DFT results

compound, case, functional, remark, distance from the film's outermost cations to the electrode's first plane [Å], buckling of the electrode's first plane [Å], Bader charge of the nearer half of the electrode [e/nm²], mean Bader charge of the film's outermost O [e], greatest height of the film's O beyond its outermost cations [Å]
orthorhombic (Pca2_1) ZrO₂(001) ferroelectric capacitor with Mo(110) electrodes at zero bias, "8 cation planes thick, bcc Mo strained to fit the film, abrupt single-domain model, polarization counted from cubic fluorite, with 1/2 O removed and 1/2 N added for each outermost cation at its top interface, polarized toward the top interface, at the interface that the polarization points away from", r2SCAN+rVV10, not checked against measurements, 2.77, 0.27, 2.88, -1.25, 1.47
a shorted capacitor of polar (Pca21) HfO2 (001) between Ti-ended TiN(111) electrodes, "8 cation planes thick, rock-salt TiN strained to fit the film, abrupt single-domain model, polarization counted from cubic fluorite, with 1 O added for each outermost cation at its top interface, polarized toward the top interface, at the interface that the polarization points away from", r2SCAN+rVV10, not checked against measurements, 2.77, 0.17, 6.29, -1.40, 1.67
a shorted capacitor of tetragonal (P4mm) PbTiO3 (001) on SrO-ended SrRuO3(001) and under SrO-ended SrMoO3(001), "17 cation planes thick, ending in TiO2, cubic perovskite SrRuO3 and cubic perovskite SrMoO3 strained to fit the film, abrupt single-domain model, polarized away from the top interface, reached by spontaneous reversal from the opposite polarity, at the interface that the polarization points away from", r2SCAN+rVV10, not checked against measurements, 2.09, 0.33, 3.23, -1.29, 0.28
"(001)-oriented tetragonal P4mm BaTiO₃ sandwiched between SrO-terminated SrRuO₃(001) (bottom) and Au(001) (top), with the electrodes shorted", "17 cation planes thick, ending in TiO2, cubic perovskite SrRuO3 and fcc Au strained to fit the film, abrupt single-domain model, polarized away from the top interface, at the interface that the polarization points toward", r2SCAN+rVV10, not checked against measurements, 1.87, 0.13, 0.56, -1.32, -0.10
zero-bias junction of FE Hf₀.₅Zr₀.₅O₂(001) (Pca2_1) with O-terminated IrO₂(100) on both sides, "8 cation planes thick, ordered alloy, rutile IrO2 strained to fit the film, abrupt single-domain model, polarization counted from cubic fluorite, with 1 O added for each outermost cation at its top interface, polarized away from the top interface, at the interface that the polarization points toward", r2SCAN+rVV10, not checked against measurements; the film became distorted at an interface; the film reconstructed here, 1.57, 0.50, -2.01, -1.14, 1.26